DFT results

crystal	functional	r(Cu···I) of the scissile bond in the transition structure [angstrom]	forming I-Al bond distance at the TS [angstrom]	abs(ν_imag) at the TS, rigid slab [cm-1]	net atomic Bader charges summed over the adsorbate in the transition state [e]	ΔZPE‡ (forward) [eV]
the reaction CuI* + Al* → AlI* + Cu* on Al/Cu-terminated η2-CuAl(001) (axes b < c < a)	rev-vdW-DF2	3.56	3.33	34	-0.97	-0.01